DFT results

- rearranged form of bare monoclinic HfO2(001), one impact of a neutral 25 eV Ar atom, incident along the normal, aimed at a point 0.1 Å from the highest Hf atom, on a line that passes 1.72 Å from O at the top and 0.10 Å from Hf 0.9 Å below the top, slab at 0 K, depths below the host's highest atom, negative above it: r²SCAN molecular dynamics (remark: one trajectory, not a mean) projectile depth position (t = 1.2 fs) -3.47 Å, projectile depth position (t = 7.1 fs) -2.82 Å, projectile depth position (t = 13 fs) -2.17 Å, projectile depth position (t = 18.9 fs) -1.53 Å, projectile depth position (t = 26.2 fs) -0.81 Å, projectile depth position (t = 30.2 fs) -0.60 Å
- bare Si(100)-p(2×2) surface with asymmetric dimers, one impact of a neutral 75 eV Ar atom, incidence along the surface normal, impact parameter 1.79 Å with respect to first-layer Si and 0.84 Å with respect to Si at 1.4 Å depth, surface temperature 0 K, depth counted downward from the top host atom: r²SCAN molecular dynamics (remark: the slab is thin for this impact; one trajectory, not a mean) projectile depth position (t = 21.9 fs) 0.56 Å, projectile depth position (t = 22.8 fs) 0.68 Å, projectile depth position (t = 67.4 fs) 2.77 Å, projectile depth position (t = 218.9 fs) 4.96 Å, projectile depth position (t = 389.9 fs) 1.43 Å, projectile depth position (t = 503.9 fs) -2.27 Å